Computed values

compound & space group & system & method & remark & result \\
\hline
reaction of Ti(CH$_{3}$O)$_{2}$Br$_{2}$ with CH$_{3}$OH to form Ti(CH$_{3}$O)$_{3}$Br and HBr in the gas phase & - & - & PW6B95-D3(BJ)//ωB97X-D3(BJ) & the same calculation in ωB97M-V missed its lab check on transition metals' reaction enthalpies & H(products) − H(reactants) at 298 K 17.8 kJ mol⁻¹ \\
wurtzite GaN & P63mc & Be on Ga's site next to a vacancy of N, charge +2, atom: N with 1 Be at 1.69 Å and 3 Ga at 1.95 to 1.98 Å, 1.7 Å from the defect & PBEsol ΔSCF on r2SCAN geometries & such values missed their lab check & E$_{B}$(N 1s) − E$_{B}$(N 1s, perfect crystal) 0.42 eV \\
intermediate in the aqueous cleavage of the Si-Si bond of Si(OH)2-Si on an edge of a ten-atom cage cut from silicon and capped with H, as on a (100) face (a cluster model of silicon) by HF with H3O⁺ & - & 3 further explicit waters, etchant at 1 mol/L, its parts already together, associative path; at this point: adduct & ωB97M-V/SMD//B3LYP-D4 & - & Wiberg bond index of the Si–Si bond to the leaving group 0.73; IAO partial charge of the central Si 1.28 e; intrinsic atomic orbital (IAO) charge of the departing silicon -0.19 e; Wiberg bond order of the new Si–F bond 0.42 \\
clean (110) facet of GaAs & - & etch step (*As)2(*AsF)GaF → the surface without it + GaF(g) (GaF leaving; once the site has reacted with 1 F2), 1.35 nm² slab model & RPBE//r2SCAN+rVV10 & not checked against measurements; it's only for a move to another site & ΔE (adsorbed products, before desorption) 0.96 eV \\